{"formula": "monoclinic HfO2", "sg": "P21/c", "case": "La on Hf's site next to a vacancy of O, charge -2, spin 1/2, on the O site with 3 Hf at a mean 2.08 Å, about C1 symmetry, nucleus: O with 4 Hf at 2.14 to 2.23 Å, 2.2 Å from the atom with the most spin", "xc": "DD-PBE0 on HSE06 geometries", "isotropic ¹⁷O hyperfine coupling a [MHz]": -1.54, "axial ¹⁷O hyperfine coupling b (A∥ = a + 2b) [MHz]": -4.30, "quadrupole coupling eQVzz/h of ¹⁷O [MHz]": 0.28, "net spin on the atom (in its Voronoi cell) [electrons]": 0.057}
{"formula": "α-quartz SiO2", "sg": "P3221", "case": "interstitial O, charge -1, spin 1/2, about C1 symmetry, nucleus: O with 2 Si at 1.59 to 1.62 Å, 4.45 Å from the atom with the most spin", "xc": "r2SCAN on HSE06 geometries", "remark": "in a test radical the isotropic part was over 25% off the all-electron value", "isotropic ¹⁷O hyperfine coupling a [MHz]": -10.4, "axial ¹⁷O hyperfine coupling b (A∥ = a + 2b) [MHz]": -2.73}
{"formula": "α-Al₂O₃", "case": "N incorporated on the O sublattice, charge +2, spin 1/2, about C1 symmetry, nucleus: O with 1 N at 1.44 Å and 3 Al at 1.86 to 2.15 Å, 1.44 Å from the atom with the most spin", "xc": "r2SCAN on HSE06 geometries", "remark": "in a test radical the isotropic part was over 25% off the all-electron value", "isotropic ¹⁷O hyperfine coupling a [MHz]": -12.9, "axial ¹⁷O hyperfine coupling b (A∥ = a + 2b) [MHz]": -12.8}
{"formula": "ordered Hf₀.₅Zr₀.₅O₂", "sg": "Pc", "case": "pair made of a Zr monovacancy and an O monovacancy, polar orthorhombic phase, Hf and Zr in alternate (001) planes, charge -1, spin 1/2, on the O site with 1 Hf and 2 Zr at a mean 2.11 Å, about C1 symmetry, nucleus: O with 2 Hf at 2.10 to 2.11 Å and 1 Zr at 2.11 Å, 2.7 Å from the atom with the most spin", "xc": "HSE06", "remark": "this charge is never the stable one", "isotropic ¹⁷O hyperfine coupling a [MHz]": -5.85, "axial ¹⁷O hyperfine coupling b (A∥ = a + 2b) [MHz]": -3.84, "quadrupole coupling eQVzz/h of ¹⁷O [MHz]": 1.29, "field-gradient asymmetry η": 0.41, "net spin on the atom (in its Voronoi cell) [electrons]": 0.020, "net s spin on the atom (in its PAW sphere) [electrons]": 0.001}
{"formula": "HfSiO4", "sg": "I41/amd", "case": "vacancy of Hf next to a vacancy of O, charge -3, spin 1/2, about Cs symmetry, nucleus: O with 1 Si at 1.58 Å and 1 Hf at 1.97 Å, 3.5 Å from the atom with the most spin, mean of 2 alike", "xc": "DD-PBE0 on HSE06 geometries", "isotropic ¹⁷O hyperfine coupling a [MHz]": -3.49, "axial ¹⁷O hyperfine coupling b (A∥ = a + 2b) [MHz]": -1.31, "quadrupole coupling eQVzz/h of ¹⁷O [MHz]": -3.75, "net spin on the atom (in its Voronoi cell) [electrons]": 0.014}
{"formula": "InGaZnO₄", "sg": "P2/m", "case": "S incorporated on the O sublattice, Ga and Zn ordered in rows, charge +1, spin 1/2, on the O site with 2 Ga and 2 Zn at a mean 2.03 Å, about Cs symmetry, nucleus: O with 1 Zn at 1.95 Å and 3 In at 2.17 to 2.18 Å, 2.94 Å from the atom with the most spin", "xc": "r2SCAN on HSE06 geometries", "remark": "this charge is never the stable one; in a test radical the isotropic part was over 25% off the all-electron value", "isotropic ¹⁷O hyperfine coupling a [MHz]": -18.5, "axial ¹⁷O hyperfine coupling b (A∥ = a + 2b) [MHz]": -13.0}